Simulation summary

Q: What does PBE0@PBE give for a 2D sheet of hexagonal InS [P6_3/mmc] (4 layers)?
A: The ionisation energy is 6.67 eV.

Q: What does PBE give for tetragonal SiO2(110) surface [I-4] (12.5 Å film)?
A: The ionisation energy is 8.09 eV.
Experimentally, SiO2 (amorphous) has an ionisation energy of 9.4 eV.